DFT results

According to HSE06, a Si dangling bond (backed by three N) with Sb in place of the Si near the interface of SiO2 on Si3N4 (2.0 Å into the amorphous Si3N4 from interface 1) (remark: one site in one model; the glass itself may hold the carrier; the defect moves or rebonds away from this site; this method missed its lab check) has an E(0/-2) − E_V, with E_V of amorphous Si3N4 of 3.74 eV.